- ZnHg₂Pb₂Se₅ (space group I4̄m2, no. 119): PET-MAD-S 1.6 (machine-learned potential) mean atomic volume 31.8 Å^3/atom
- Ga₂CuRh₂MnTi₂ (space group P4̄m2, no. 115): PBEsol (remark: without LO-TO splitting) maximum zone-center phonon frequency (no LO-TO splitting) 298 cm-1